Computed values

rutile-structured TiO2 with 2 aluminum substituted for titanium and 1 missing oxygen atom per 8 formula units ((101) film strained to lattice-match MoO2, minimum-energy configuration among those sampled, P1 space group) was studied in r2SCAN+rVV10 (remark: not checked against measurements; the film keeps a shear from its dopants' order), where its in-plane strain imposed via the basal lattice parameter (positive = tensile) equals 6.94 % and its strain applied to the film plane via the c lattice parameter (tension positive) equals -5.85 %.